Simulation summary

[r2SCAN+U] Zn₂MnAs₂O₈ (space group P1̄): EFG tensor eigenvalue V_zz for Zn = -2.18 ×10²¹ V/m², EFG asymmetry parameter η at the Zn site = 0.82, Zn quadrupolar coupling constant C_Q (absolute value) = 6.42 MHz, Zn NQR frequency ν_NQR (highest line) = 1.75 MHz, EFG tensor eigenvalue V_zz for Mn = 13.3 ×10²¹ V/m², EFG asymmetry parameter η at the Mn site = 0.38
[DFT-r2SCAN] CaZr2Zn3 (space group P4/mmm): EFG tensor eigenvalue V_zz for Ca = -2.62 ×10²¹ V/m², EFG asymmetry parameter η at the Ca site = 0.00, Ca quadrupolar coupling constant C_Q (absolute value) = 2.58 MHz, Ca NQR frequency ν_NQR (highest line) = 0.554 MHz, EFG tensor eigenvalue V_zz for Zr = 4.75 ×10²¹ V/m², EFG asymmetry parameter η at the Zr site = 0.00
[DFT-r2SCAN] Ho3Au3Sb4 (space group I-43d): EFG tensor eigenvalue V_zz for Sb = -23.1 ×10²¹ V/m², EFG asymmetry parameter η at the Sb site = 0.00, Sb quadrupolar coupling constant C_Q (absolute value) = 303 MHz, Sb NQR frequency ν_NQR (highest line) = 90.9 MHz
[DFT-r2SCAN] Ce₂Te₇O₁₇Cl₂ (space group P2/c): EFG tensor eigenvalue V_zz for Ce = 14.4 ×10²¹ V/m², EFG asymmetry parameter η at the Ce site = 0.62, EFG tensor eigenvalue V_zz for Cl = 3.20 ×10²¹ V/m², EFG asymmetry parameter η at the Cl site = 0.78, Cl quadrupolar coupling constant C_Q (absolute value) = 6.32 MHz, Cl NQR frequency ν_NQR (highest line) = 3.47 MHz
[r2SCAN+U] Sr3Hf2VO9 (space group C2/m): EFG tensor eigenvalue V_zz for Hf = 8.09 ×10²¹ V/m², EFG asymmetry parameter η at the Hf site = 0.22, Hf quadrupolar coupling constant C_Q (absolute value) = 660 MHz, Hf NQR frequency ν_NQR (highest line) = 141 MHz, EFG tensor eigenvalue V_zz for V = 3.53 ×10²¹ V/m², EFG asymmetry parameter η at the V site = 0.00
[r2SCAN+rVV10] ZnK₂GeS₄ (space group I4̄): EFG tensor eigenvalue V_zz for Zn = 5.24 ×10²¹ V/m², EFG asymmetry parameter η at the Zn site = 0.00, Zn quadrupolar coupling constant C_Q (absolute value) = 15.5 MHz, Zn NQR frequency ν_NQR (highest line) = 4.64 MHz, EFG tensor eigenvalue V_zz for Ge = 3.70 ×10²¹ V/m², EFG asymmetry parameter η at the Ge site = 0.00
[r2SCAN+rVV10] Bi3Te2Se2 (space group C2/m): EFG tensor eigenvalue V_zz for Te = -5.47 ×10²¹ V/m², EFG asymmetry parameter η at the Te site = 0.54, EFG tensor eigenvalue V_zz for Se = -4.81 ×10²¹ V/m², EFG asymmetry parameter η at the Se site = 0.35
[r2SCAN+rVV10] PbN2S2 (space group P212121): EFG tensor eigenvalue V_zz for Pb = -30.2 ×10²¹ V/m², EFG asymmetry parameter η at the Pb site = 0.28
[DFT-r2SCAN] Sn₆PdLa₂ (space group Amm2): EFG tensor eigenvalue V_zz for Pd = -3.27 ×10²¹ V/m², EFG asymmetry parameter η at the Pd site = 0.15, Pd quadrupolar coupling constant C_Q (absolute value) = 52.2 MHz, Pd NQR frequency ν_NQR (highest line) = 15.6 MHz
[r2SCAN+rVV10] C₁₁H₁₁FN₂O (space group P2₁): EFG tensor eigenvalue V_zz for O = 16.2 ×10²¹ V/m², EFG asymmetry parameter η at the O site = 0.92, O quadrupolar coupling constant C_Q (absolute value) = 10.0 MHz, O NQR frequency ν_NQR (highest line) = 2.68 MHz, EFG tensor eigenvalue V_zz for F = 27.3 ×10²¹ V/m², EFG asymmetry parameter η at the F site = 0.17
[r2SCAN+rVV10] C22H18N4O2S2 (space group P-1): EFG tensor eigenvalue V_zz for O = -15.3 ×10²¹ V/m², EFG asymmetry parameter η at the O site = 0.12, O quadrupolar coupling constant C_Q (absolute value) = 9.44 MHz, O NQR frequency ν_NQR (highest line) = 2.82 MHz, EFG tensor eigenvalue V_zz for S = 20.4 ×10²¹ V/m², EFG asymmetry parameter η at the S site = 0.84
[DFT-r2SCAN] Pt₂RhNi (space group P4/mmm): EFG tensor eigenvalue V_zz for Ni = 1.04 ×10²¹ V/m², EFG asymmetry parameter η at the Ni site = 0.00, Ni quadrupolar coupling constant C_Q (absolute value) = 4.08 MHz, Ni NQR frequency ν_NQR (highest line) = 2.04 MHz, EFG tensor eigenvalue V_zz for Rh = -1.14 ×10²¹ V/m², EFG asymmetry parameter η at the Rh site = 0.00
[DFT-r2SCAN] Ga₄PtBa (space group Cmcm): EFG tensor eigenvalue V_zz for Ba = 5.80 ×10²¹ V/m², EFG asymmetry parameter η at the Ba site = 0.47, Ba quadrupolar coupling constant C_Q (absolute value) = 33.1 MHz, Ba NQR frequency ν_NQR (highest line) = 17.1 MHz
[DFT-r2SCAN] Sn₂CoY₃ (space group Pnma): EFG tensor eigenvalue V_zz for Co = 8.32 ×10²¹ V/m², EFG asymmetry parameter η at the Co site = 0.09, Co quadrupolar coupling constant C_Q (absolute value) = 84.5 MHz, Co NQR frequency ν_NQR (highest line) = 18.1 MHz
[DFT-r2SCAN] Pd4BiSb (space group C2/m): EFG tensor eigenvalue V_zz for Bi = -41.5 ×10²¹ V/m², EFG asymmetry parameter η at the Bi site = 0.35, Bi quadrupolar coupling constant C_Q (absolute value) = 423 MHz, Bi NQR frequency ν_NQR (highest line) = 69.9 MHz, EFG tensor eigenvalue V_zz for Sb = -7.94 ×10²¹ V/m², EFG asymmetry parameter η at the Sb site = 0.01
[DFT-r2SCAN] AlMnW (space group I4mm): EFG tensor eigenvalue V_zz for Al = -0.68 ×10²¹ V/m², EFG asymmetry parameter η at the Al site = 0.04, Al quadrupolar coupling constant C_Q (absolute value) = 2.41 MHz, Al NQR frequency ν_NQR (highest line) = 0.723 MHz